At the GGA-PBEsol level, BiHgP (No. 160) shows a theoretical energy band gap of 0.0 eV. At the GGA-PBEsol level, ScHf2Cr9 (R-3m) shows a formation enthalpy of 0.0 eV atom⁻¹.